| Crystal | Space group | Theory | Remark | Result |
|---|---|---|---|---|
| MgFe6Ge6 | P6/mmm | DFT (r2SCAN) | - | E_f -0.06 eV atom⁻¹ |
| La2CrO2Se2 | P-1 | DFT (r2SCAN) | - | 2p orbital population per O atom (occupied states) 4.8; centre of gravity of the occupied O 2p states with respect to the top of the valence band -4.75 eV; 4p orbital population per Se atom (occupied states) 4.7; centre of gravity of the occupied Se 4p states with respect to the top of the valence band -3.08 eV |
| BiIn4Te3 | I4/mmm | r²SCAN+rVV10 | metallic, and in good metals electrons carry most of the heat | B/G ratio 2.27; longitudinal acoustic velocity 3.30 km s⁻¹; vt 1.74 km s⁻¹; average speed of sound 1.95 km s⁻¹; Debye temperature 187 K; minimum lattice thermal conductivity 0.39 W/mK |
| Pt2HfIn | P6_3/mmc | DFT (r2SCAN) | - | 5p orbital population per In atom (occupied states) 2.4; indium 5p band centre (filled states only, Fermi level at zero) -3.62 eV |
| In8Sn3Bi2 | C2/m | DFT (r2SCAN) | - | density of states at the Fermi level with spin-orbit coupling 0.47 per eV per atom |
| Li4As2O7 | P-1 | DFT (r2SCAN) | - | mean Bader atomic volume of lithium 3.1 Å3; mean Bader atomic volume of arsenic 7.7 Å3; mean Bader atomic volume of oxygen 17.6 Å3 |
| Mg12RuIn6 | R-3 | DFT (r2SCAN) | - | volume-normalised absorption cross-section of a small spherical particle in water over 400–700 nm 9.4 μm²/μm³; volume-normalised absorption cross-section of a small spherical particle in water over 700–1350 nm 2.6 μm²/μm³ |
| ScHf5 | Cm | DFT (r2SCAN) | - | average volume per atom 22.5 A^3/atom |
| DyOs2Si2 | I4/mmm | DFT (r2SCAN) | - | D(EF) 0.51 per eV per atom |
| Rb3Pa3HfSe8 | R-3m | r²SCAN+rVV10 | - | 4p orbital population per Rb atom (occupied states) 6.0; centre of gravity of the occupied Rb 4p states with respect to the top of the valence band -12.49 eV; 6d orbital population per Pa atom (occupied states) 2.5; 5f orbital population per Pa atom (occupied states) 1.8; centre of gravity of the occupied Pa 5f states with respect to the top of the valence band -0.90 eV; 5d orbital population per Hf atom (occupied states) 2.7 |
| Hf4GaSiC2 | P-6m2 | DFT (r2SCAN) | - | average volume per atom 15.8 A^3/atom |
| LiInF4 | Pbcn | DFT (r2SCAN) | - | elastic modulus c11 125 GPa; elastic modulus c12 56.0 GPa; elastic modulus c13 63.3 GPa; elastic modulus c22 104 GPa; elastic modulus c23 40.8 GPa; elastic modulus c33 121 GPa |
| Fr2CoMnS4 | Fddd | r²SCAN+rVV10 | - | absolute local spin moment on Co including SOC 2.39 μB; absolute local spin moment on Mn including SOC 3.11 μB; absolute local spin moment on S including SOC 0.15 μB |
| K2TlYF6 | R3 | r²SCAN shifted to the HSE06 gap | - | no(589 nm) 1.53; n (E ∥ c, λ = 589 nm) 1.52 |
| HfPdPt2 | P4/mmm | DFT (r2SCAN) | - | E_f -1.08 eV atom⁻¹ |
| BaPd2In | P6_3/mmc | DFT (r2SCAN) | - | R at λ = 450 nm 43 %; R at λ = 550 nm 45 %; R at λ = 633 nm 52 %; R at λ = 650 nm 53 % |